The reaction PH3(g) → PH2* + H* (dissociative adsorption) at the two atoms of one dimer (bare Ge and bare Ge) on clean germanium (001) surface with a 2×1 reconstruction (2.56 nm² surface cell) was studied in rev-vdW-DF2//r²SCAN+rVV10 (remark: r2SCAN+rVV10 missed its lab check on barriers), where its activation barrier from the adsorbed state equals 0.88 eV, its saddle-point energy relative to the separated reactants equals 0.06 eV and its activation energy for the back reaction equals 1.26 eV.